Simulation summary

Q: What does B1WC give for monoclinic NaLi2TaO4 (C2/m) (remark: doubtful: it includes the strain energy of another functional's geometry)?
A: The ΔH_mix relative to Li3TaO4 (C2/m) and Na3TaO4 (C2/m) is 29.32 meV/atom.